First-principles data

Crystal & Symmetry & System & Functional & Result \\
\hline
orthorhombic RbK₂MgBr₅ & #71 & - & r2SCAN+rVV10 & ΔE(VB1–VB2) 0.09 eV \\
triclinic C₈H₈N₂S & #2 & - & r2SCAN+rVV10 & C44 4.5 GPa; C55 9.9 GPa; C66 10.3 GPa; C14 0.4 GPa; C15 1.1 GPa; C16 -8.5 GPa \\
hexagonal Ca₃PtIn₃Sn₂ & #189 & - & r2SCAN meta-GGA & number of electrons in occupied 5d states per Pt atom 9.1; centre of gravity of the occupied Pt 5d states with respect to the Fermi energy -2.99 eV; number of electrons in occupied 5s states per In atom 1.2; centre of gravity of the occupied In 5s states with respect to the Fermi energy -5.70 eV; number of electrons in occupied 5p states per In atom 2.4; centre of gravity of the occupied In 5p states with respect to the Fermi energy -2.91 eV \\
trigonal Ba₃MnTi₂O₈ & #164 & - & r2SCAN+U & Bader partial charge averaged over Ba sites 1.58 e; Bader partial charge averaged over Mn sites 1.56 e; Bader partial charge averaged over Ti sites 2.19 e; Bader partial charge averaged over O sites -1.34 e \\
cubic LiVFeSi & #216 & - & r2SCAN meta-GGA & electron effective mass 0.63 m_e \\
monoclinic La₃AsO₃ & #12 & - & r2SCAN meta-GGA & bulk modulus B0 88 GPa \\
tetragonal Nb₂Ni₂Rh & #127 & - & r2SCAN meta-GGA & real permittivity ε′ at 633 nm 15; imaginary permittivity ε″ at 633 nm 24 \\
tetragonal La₄BiTe₃ & #139 & - & r2SCAN+rVV10 & enthalpy of formation -1.72 eV atom⁻¹ \\
tetragonal ScTi₂Co₃ & #123 & - & r2SCAN meta-GGA & rigidity modulus 85.4 GPa; Young modulus 213 GPa; Poisson ratio 0.25; mass density 6.25 g/cc; hydrostatic bulk modulus 141 GPa; universal elastic anisotropy (AU) 0.01 \\
orthorhombic BaLaAsO & #26 & - & r2SCAN+rVV10 shifted to the HSE06 gap & zero-frequency electronic refractive index 2.75; ε_inf 7.55; n(589 nm) 3.23; static electronic birefringence 0.280; refractive-index anisotropy at 589 nm 0.635; photon energy at which the direct absorption coefficient reaches 1 μm⁻¹ 1.11 eV \\
orthorhombic Ta₆Mo₅Sn & #71 & 119Sn Mössbauer spectrum & r2SCAN meta-GGA & isomer shift (IS) at the Sn site relative to CaSnO₃ or SnO₂ 1.36 mm/s; Sn quadrupole splitting -0.26 mm/s; Vzz(Sn) 2.99 ×10²¹ V/m²; EFG asymmetry parameter η at the Sn site 0.64 \\
tetragonal Cs₂CuCl₇ & #139 & - & r2SCAN+rVV10 shifted to the HSE06 gap & zero-frequency electronic refractive index 2.27; ε_inf 5.16; n(589 nm) 2.54; static electronic birefringence 0.059; refractive-index anisotropy at 589 nm 0.389; photon energy at which the direct absorption coefficient reaches 1 μm⁻¹ 1.78 eV \\
orthorhombic La₂PtAl & #38 & - & r2SCAN meta-GGA & DOS at the Fermi level 1.01 per eV per atom \\
monoclinic PaSeBr₂ & #11 & - & r2SCAN+rVV10 & Vzz(Se) 1.31 ×10²¹ V/m²; EFG asymmetry parameter η at the Se site 0.46 \\
monoclinic MnTc₂O₈ & #12 & - & r2SCAN+rVV10 shifted to the HSE06 gap & theoretical energy difference ΔE (absorption onset minus band gap) 0.07 eV; photon energy at which the direct absorption coefficient reaches 10 μm⁻¹ 2.71 eV; α_dir(589 nm) 0.00 per μm; maximum theoretical PV efficiency for a 0.5-micrometer-thick absorber (direct absorption only) 10.0 % \\
tetragonal TiNbSi₂As₂ & #99 & - & r2SCAN meta-GGA & mean interband ε″ (800–2500 nm) 16 \\
orthorhombic Y₄NiSe₃ & #65 & - & r2SCAN meta-GGA & Bader partial charge averaged over Y sites 1.70 e; Bader partial charge averaged over Ni sites -2.18 e; Bader partial charge averaged over Se sites -1.53 e \\
orthorhombic Sr₂CoO₄ & #64 & - & r2SCAN+U & net magnetization 0.38 T \\
Sr2RuSbO6 & P21/c & - & r2SCAN meta-GGA & modulus of the ruthenium nuclear quadrupole coupling e²Qq/h 188 MHz; highest Ru NQR frequency 54.9 MHz; Vzz(Sb) -4.20 ×10²¹ V/m²; EFG asymmetry parameter η at the Sb site 0.25; modulus of the antimony nuclear quadrupole coupling e²Qq/h 55.1 MHz; highest Sb NQR frequency 16.3 MHz \\
orthorhombic Cu₄GaGe & #74 & - & r2SCAN meta-GGA & DOS at the Fermi level 0.19 per eV per atom \\
BaCaMgAs2 & Cmc21 & - & HSE06 hybrid DFT & theoretical E_gap 1.22 eV \\
C22H32MnN12O10 & P-1 & - & r2SCAN+rVV10 & Vzz(Mn) -1.70 ×10²¹ V/m²; EFG asymmetry parameter η at the Mn site 0.72; modulus of the manganese nuclear quadrupole coupling e²Qq/h 13.6 MHz; highest Mn NQR frequency 3.77 MHz \\
monoclinic La₃RhGa & #12 & - & r2SCAN meta-GGA & net magnetization 0.012 T; spin polarization at the Fermi level -12 % \\
monoclinic USnSe₃ & #11 & - & r2SCAN+rVV10 shifted to the HSE06 gap & zero-frequency electronic refractive index 3.47; ε_inf 12.0; n(589 nm) 3.66; static electronic birefringence 0.390; refractive-index anisotropy at 589 nm 0.499; photon energy at which the direct absorption coefficient reaches 1 μm⁻¹ 1.18 eV \\